When Sr2CuSb2O8 (C2/m, monoclinic) is calculated with r²SCAN, the reflectivity at 589 nm is 11.76 %, the n(589 nm) is 2.032, the optical extinction coefficient at a wavelength of 589 nm is 0.134, the n(193 nm) is 1.976 and the optical extinction coefficient at a wavelength of 193 nm is 0.468. We ran GGA-PBEsol on InAl2N2As (P3m1, trigonal) (remark: doubtful) and found that its reflectivity at 589 nm is 40.41 % and its n(589 nm) is 2.277. We ran r²SCAN on CuAl2-type dichromium boride and found that its reflectivity at 589 nm is 60.47 %, its n(589 nm) is 3.596, its optical extinction coefficient at a wavelength of 589 nm is 3.906, its n(193 nm) is 1.333 and its optical extinction coefficient at a wavelength of 193 nm is 2.506. When Y2CoNi4Si3 (P-4m2, tetragonal) (+2% strain applied along the [100] axis) is calculated with r²SCAN, the reflectivity at 589 nm is 55.97 %, the n(589 nm) is 2.538, the optical extinction coefficient at a wavelength of 589 nm is 3.247, the n(193 nm) is 1.816 and the optical extinction coefficient at a wavelength of 193 nm is 1.778. When Cd2WNbN4 (P-6m2, hexagonal) is calculated with GGA-PBEsol, the reflectivity at 589 nm is 34.01 %, the n(589 nm) is 3.327, the optical extinction coefficient at a wavelength of 589 nm is 1.202, the n(193 nm) is 2.395 and the optical extinction coefficient at a wavelength of 193 nm is 2.422. When Pd3Sn (P63/mmc) is calculated with GGA-PBEsol, the reflectivity at 589 nm is 63.86 %, the n(589 nm) is 2.459, the optical extinction coefficient at a wavelength of 589 nm is 3.905, the n(193 nm) is 1.462 and the optical extinction coefficient at a wavelength of 193 nm is 1.764. When CaYPd4Si2P2 (P4mm, tetragonal) (+1% strain applied along the [110] axis) is calculated with SG4, the reflectivity at 589 nm is 47.00 %, the n(589 nm) is 2.661, the optical extinction coefficient at a wavelength of 589 nm is 2.584, the n(193 nm) is 1.883 and the optical extinction coefficient at a wavelength of 193 nm is 1.770. We ran HSE on Ga4P3Bi (I-42m, tetragonal) (remark: doubtful: the k-mesh, or the interpolation on it, may be too coarse) and found that its reflectivity at 589 nm is 33.92 %, its n(589 nm) is 3.783 and its optical extinction coefficient at a wavelength of 589 nm is 0.149. When Zr4S2Se5Te (P3m1, trigonal) is calculated with r²SCAN, the reflectivity at 589 nm is 38.55 %, the n(589 nm) is 3.657, the optical extinction coefficient at a wavelength of 589 nm is 1.454, the n(193 nm) is 1.716 and the optical extinction coefficient at a wavelength of 193 nm is 1.953. When Nb5Ta4Co (P4/mmm, tetragonal) is calculated with r²SCAN, the reflectivity at 589 nm is 60.73 %, the n(589 nm) is 2.406, the optical extinction coefficient at a wavelength of 589 nm is 3.593, the n(193 nm) is 1.143 and the optical extinction coefficient at a wavelength of 193 nm is 3.104. We ran SCAN+rVV10 on Ba2BiPbS6 (P4/mmm, tetragonal) and found that its reflectivity at 589 nm is 24.52 %, its n(589 nm) is 2.394, its optical extinction coefficient at a wavelength of 589 nm is 1.081, its n(193 nm) is 1.369 and its optical extinction coefficient at a wavelength of 193 nm is 1.676. When SbNiF6 (R-3, rhombohedral) (under an applied pressure of 6 GPa) is calculated with GGA-PBEsol (remark: doubtful: two programs disagree under PBEsol), the reflectivity at 589 nm is 28.70 % and the n(193 nm) is 1.454.